MgLuIn₃Al₃ (P4̄m2) was studied in PET-OMat-S (machine-learned potential), where its single-crystal elastic constant C44 equals 13.58 GPa.

Within Stillinger-Weber (force field), CdZnSe2 (P3m1) is found to have a single-crystal elastic constant C44 of 24.51 GPa, a ν (Hill average) of 0.286, a polycrystalline longitudinal elastic wave velocity v_l of 4.250 km s⁻¹, a polycrystalline transverse sound velocity of 2.328 km s⁻¹ and a θ_D from the mean sound velocity of 263.9 K.

Within DFT (PBE), MgCuO₃ (R3̄) is found to have a single-crystal elastic constant C44 of 60.99 GPa, a maximum site-projected spin moment of 0.424 μB, a ν (Hill average) of 0.310, a polycrystalline longitudinal elastic wave velocity v_l of 7.163 km s⁻¹, a polycrystalline transverse sound velocity of 3.755 km s⁻¹ and a θ_D from the mean sound velocity of 578.1 K.

In experiments on YAlO3 (perovskite structure, Pnma), the longitudinal speed of sound is 8.12 km/s (polycrystal) and the transverse speed of sound is 4.57 km/s (polycrystal). Within MACE-MPA-0 (machine-learned potential), YAlO3 (R32) is found to have a single-crystal elastic constant C44 of 71.42 GPa, a ν (Hill average) of 0.366, a polycrystalline longitudinal elastic wave velocity v_l of 7.195 km s⁻¹, a polycrystalline transverse sound velocity of 3.311 km s⁻¹ and a θ_D from the mean sound velocity of 489.9 K.

BiSbSe₃ (R3m) was studied in PET-OMAD-S+D3(BJ) (machine-learned potential), where its single-crystal elastic constant C44 equals 43.68 GPa and its ν (Hill average) equals 0.284.

La2PdCuSb4 (P-4m2) was studied in PET-MAD-S 1.6 (machine-learned potential), where its single-crystal elastic constant C44 equals 12.67 GPa.

NbMo₃C₂N₂ (P3m1) was studied in PET-MAD-S 1.6 (machine-learned potential), where its single-crystal elastic constant C44 equals 177.9 GPa, its ν (Hill average) equals 0.241, its polycrystalline longitudinal elastic wave velocity v_l equals 7.534 km s⁻¹, its polycrystalline transverse sound velocity equals 4.404 km s⁻¹ and its θ_D from the mean sound velocity equals 664.2 K.

VSnS₄ (P3m1) was studied in PET-OMat-S+D3(BJ) (machine-learned potential), where its single-crystal elastic constant C44 equals 7.19 GPa and its ν (Hill average) equals 0.272.

Mg₆AuPd (P4/mmm) was studied in EAM (force field), where its single-crystal elastic constant C44 equals 36.42 GPa.

Zn3TeO6 (R3) was studied in SevenNet-l3i5 (machine-learned potential), where its single-crystal elastic constant C44 equals 24.00 GPa, its ν (Hill average) equals 0.384, its polycrystalline longitudinal elastic wave velocity v_l equals 5.503 km s⁻¹, its polycrystalline transverse sound velocity equals 2.391 km s⁻¹ and its θ_D from the mean sound velocity equals 358.8 K.

Within PET-OMat-S+D3(BJ) (machine-learned potential), A-type scandia is found to have a single-crystal elastic constant C44 of 92.86 GPa.

Within DFT (PBEsol), MnCdC2O6 (R-3) (on the lattice of MnFeC2O6) is found to have a single-crystal elastic constant C44 of 52.42 GPa, a maximum site-projected spin moment of 3.992 μB, a ν (Hill average) of 0.375, a polycrystalline longitudinal elastic wave velocity v_l of 6.801 km s⁻¹, a polycrystalline transverse sound velocity of 3.041 km s⁻¹ and a θ_D from the mean sound velocity of 479.4 K.

Li₂PbAl (P4/mmm) was studied in PET-OMAD-S (machine-learned potential), where its single-crystal elastic constant C44 equals 31.13 GPa, its ν (Hill average) equals 0.278, its polycrystalline longitudinal elastic wave velocity v_l equals 3.270 km s⁻¹, its polycrystalline transverse sound velocity equals 1.815 km s⁻¹ and its θ_D from the mean sound velocity equals 227.9 K.

Within DFT (PBE), SiSn (P63mc) is found to have a single-crystal elastic constant C44 of 30.07 GPa, a ν (Hill average) of 0.227, an empirical Vickers hardness estimate of 5.618 GPa, a polycrystalline longitudinal elastic wave velocity v_l of 4.907 km s⁻¹, a polycrystalline transverse sound velocity of 2.917 km s⁻¹ and a θ_D from the mean sound velocity of 317.1 K.

Within MACE-MPA-0 (machine-learned potential), Ni₆SbS₂ (I4mm) is found to have a single-crystal elastic constant C44 of 44.40 GPa.

Within PET-OMat-S (machine-learned potential), jacutingaite-type Pd₂HgSe₃ is found to have a single-crystal elastic constant C44 of 12.46 GPa, a ν (Hill average) of 0.342, a polycrystalline longitudinal elastic wave velocity v_l of 2.816 km s⁻¹, a polycrystalline transverse sound velocity of 1.379 km s⁻¹ and a θ_D from the mean sound velocity of 164.6 K.

Within DFT (r2SCAN), ZnSc₂O₄ spinel is found to have a single-crystal elastic constant C44 of 95.25 GPa, a ν (Hill average) of 0.291, a polycrystalline longitudinal elastic wave velocity v_l of 7.870 km s⁻¹, a polycrystalline transverse sound velocity of 4.274 km s⁻¹ and a θ_D from the mean sound velocity of 622.4 K.

RuCuAl₂ (P4/mmm) was studied in PET-OMat-S (machine-learned potential), where its single-crystal elastic constant C44 equals 99.21 GPa.

ordered Mg₀.₈Cd₀.₂Te (R3m) was studied in MACE-MPA-0 (machine-learned potential), where its single-crystal elastic constant C44 equals 10.04 GPa, its ν (Hill average) equals 0.347, its polycrystalline longitudinal elastic wave velocity v_l equals 3.503 km s⁻¹, its polycrystalline transverse sound velocity equals 1.697 km s⁻¹ and its θ_D from the mean sound velocity equals 174.0 K.

Within SevenNet-l3i5 (machine-learned potential), Li₂NbPO₆ (R3) is found to have a single-crystal elastic constant C44 of 16.51 GPa, a ν (Hill average) of 0.304, a polycrystalline longitudinal elastic wave velocity v_l of 5.889 km s⁻¹, a polycrystalline transverse sound velocity of 3.128 km s⁻¹ and a θ_D from the mean sound velocity of 483.1 K.

Within EAM (force field), Co₄Ag₃Al₇ (P3m1) (remark: doubtful: it relaxed to a cell whose proportions differ from the given one's by over 8%) is found to have a single-crystal elastic constant C44 of 27.69 GPa, a ν (Hill average) of 0.339, a polycrystalline longitudinal elastic wave velocity v_l of 4.992 km s⁻¹, a polycrystalline transverse sound velocity of 2.467 km s⁻¹ and a θ_D from the mean sound velocity of 333.4 K.

RuCo2NiSi8 (R3m) was studied in MACE-MPA-0 (machine-learned potential), where its single-crystal elastic constant C44 equals 47.53 GPa, its ν (Hill average) equals 0.390, its polycrystalline longitudinal elastic wave velocity v_l equals 6.659 km s⁻¹, its polycrystalline transverse sound velocity equals 2.823 km s⁻¹ and its θ_D from the mean sound velocity equals 398.0 K.

Within SevenNet-l3i5 (machine-learned potential), ordered ZnSn₀.₅Ge₀.₅O₃ (R3) is found to have a single-crystal elastic constant C44 of 71.86 GPa, a ν (Hill average) of 0.307, a polycrystalline longitudinal elastic wave velocity v_l of 6.666 km s⁻¹, a polycrystalline transverse sound velocity of 3.517 km s⁻¹ and a θ_D from the mean sound velocity of 528.8 K.

MgCoO₂ (P3m1) was studied in PET-OMat-S (machine-learned potential) (remark: not the ground state), where its single-crystal elastic constant C44 equals 36.80 GPa.